Calculated properties

cubic SrO(100) with an orthorhombic LaRh(010) overlayer by r2SCAN+rVV10 with HSE06 band edges (remark: this method failed a lab check: a barrier's change between two metals on one substrate) -> electron barrier 0.642 eV, hole barrier 4.13 eV